First-principles data

[rev-vdW-DF2] subsurface interstitial N under the Si-terminated NbSi2(10-12) surface, 1.0 N atoms/nm², most stable site up to 2.15 Å deep: smallest of the three nitrogen vibration frequencies in the rigid-lattice approximation = 383 cm⁻¹, wavenumber ν̃ of the second highest of three localised nitrogen vibrations in a static lattice = 390 cm⁻¹, largest of the three nitrogen vibration frequencies in the rigid-lattice approximation = 754 cm⁻¹
[rev-vdW-DF2] subsurface nitrogen occupying an interstitial position in Sc-terminated ScSi(010), axes c < a < b, the most weakly bound atom of an adsorbed layer of 10.3 N atoms/nm² (6 per cell), with the others left on the surface, most stable site 2.15 to 4.3 Å deep (remark: a host atom moved far off its site): smallest of the three nitrogen vibration frequencies in the rigid-lattice approximation = 253 cm⁻¹, wavenumber ν̃ of the second highest of three localised nitrogen vibrations in a static lattice = 307 cm⁻¹, largest of the three nitrogen vibration frequencies in the rigid-lattice approximation = 759 cm⁻¹